{"formula": "In5AlGa2PAs7", "sg": "No. 6", "case": "-4.5% biaxial strain in the (100) plane, other dimensions held", "xc": "GW (G0W0 from HSE06)", "calculated minimum direct band gap [eV]": 1.212}
{"formula": "Sc2MnNiO6", "sg": "No. 14", "xc": "hybrid DFT (HSE06)", "maximum local spin moment [μB]": 3.016}
{"formula": "TaPd7", "sg": "No. 225", "xc": "DFT (PBEsol)", "electronic density of states near the Fermi level (within about 0.2 eV) [states/eV per atom]": 0.809}
{"formula": "Mn3FeIr12", "sg": "No. 229", "xc": "DFT (PBEsol)", "electronic density of states near the Fermi level (within about 0.4 eV) [states/eV per atom]": 1.087, "near-EF spin polarization [%]": 12.20, "maximum local spin moment [μB]": 2.165}
{"formula": "CaBi2GeO6", "sg": "No. 146", "xc": "GW (G0W0 from HSE06)", "calculated energy gap [eV]": 4.45}
{"formula": "Ti2Co2Ag", "sg": "No. 127", "xc": "vdW-DF3-opt2", "electronic density of states near the Fermi level (within about 0.2 eV) [states/eV per atom]": 0.676}
{"formula": "C6H4INO", "sg": "No. 4", "xc": "rVV10", "first-shell ⟨d⟩ at the I site [Å]": 2.122}
{"formula": "Au8Li", "sg": "I4/mmm", "xc": "DFT-LDA", "average volume per atom [A^3/atom]": 16.2}
{"formula": "TaCoSe5", "sg": "No. 63", "xc": "r2SCAN+rVV10", "longest center-to-vertex distance in the Se coordination polyhedron [Å]": 2.641}
{"formula": "Hf2PdO", "sg": "Cmcm", "xc": "DFT (r2SCAN)", "electronic density of states near the Fermi level (within about 0.2 eV) [states/eV per atom]": 0.298}
{"formula": "C12H10CuN12", "sg": "No. 2", "case": "+1.5% biaxial strain in the (001) plane, other dimensions held", "xc": "rVV10", "remark": "doubtful", "directionally averaged hole effective mass (harmonic mean) [m0]": 3.792}
{"formula": "MoCoNiSi6", "sg": "No. 44", "xc": "DFT (r2SCAN)", "ΔEf [eV atom⁻¹]": -0.21}
{"formula": "C6H6 (benzene)", "sg": "No. 61", "case": "+2.25% biaxial strain in the (010) plane, other dimensions held", "xc": "r2SCAN+rVV10", "electron effective mass m* [m0]": 1.76}
{"formula": "Al3Ni4", "sg": "No. 139", "xc": "OFR2", "electronic density of states near the Fermi level (within about 0.2 eV) [states/eV per atom]": 0.617}
{"formula": "Pb6Se5S", "sg": "P-62m", "xc": "hybrid DFT (HSE06)", "calculated minimum direct band gap [eV]": 0.209}
{"formula": "TiPtGe", "sg": "P4/nmm", "case": "+2.25% biaxial strain in the (001) plane", "xc": "hybrid DFT (HSE06)", "calculated energy gap [eV]": 0.00}
{"formula": "Ag3Cd2SbO6", "sg": "No. 12", "case": "on the lattice of Ag3Cd2BiO6", "xc": "MACE-MPA-0 (machine-learned potential)", "G_Hill [GPa]": 26.09, "Hill Young's modulus EH [GPa]": 70.16, "VRH Poisson's ratio": 0.345, "isotropic aggregate VP [km s⁻¹]": 4.158, "polycrystalline shear wave velocity [km s⁻¹]": 2.024, "ΘD (elastic) [K]": 265.1}
{"formula": "MgHg3SSe3", "sg": "No. 156", "xc": "SG4", "C44 [GPa]": 11.30, "VRH Poisson's ratio": 0.379, "isotropic aggregate VP [km s⁻¹]": 3.187, "polycrystalline shear wave velocity [km s⁻¹]": 1.406, "ΘD (elastic) [K]": 156.8}
{"formula": "UAgSn", "sg": "No. 194", "xc": "SCAN+rVV10", "average volume per atom [A^3/atom]": 21.4}
{"formula": "C16H8N2", "sg": "No. 2", "case": "at 1 GPa", "xc": "r2SCAN+D3(BJ)", "calculated energy gap [eV]": 1.41}
{"formula": "V2CoIn", "sg": "No. 71", "xc": "DFT (r2SCAN)", "electronic density of states near the Fermi level (within about 0.2 eV) [states/eV per atom]": 1.017, "⟨vF⟩ [10⁵ m/s]": 2.312}
{"formula": "Mg4Co", "sg": "No. 72", "xc": "PET-OMat-S (machine-learned potential)", "average volume per atom [A^3/atom]": 19.9}
{"formula": "Cs2ZnSi", "sg": "No. 63", "case": "-1% biaxial strain in the (001) plane", "xc": "DFT (PBEsol)", "remark": "doubtful", "electron effective mass m* [m0]": 0.39}
{"formula": "Rb2CaSnTe4", "sg": "No. 121", "xc": "DFT (r2SCAN)", "electron effective mass m* [m0]": 0.46}